DFT results

An O atom (bonded to 1 In, 1 Ga and 1 Zn at 1.82 to 2.11 Å) (the higher in coupling of 2 such) in InGaZnO4 (amorphous, low density, 5.24 g/cm³) (defect-free, quenched sample 1) was studied in HSE06 on r2SCAN geometries (remark: such values missed their lab check; a learned potential made the glass), where its ¹⁷O C_Q equals 5.00 MHz.